Task: estimate the PBEsol result for tetragonal Fe₂Co₃Cu₃ (space group #115).
Answer: volume 11.0 Å³ per atom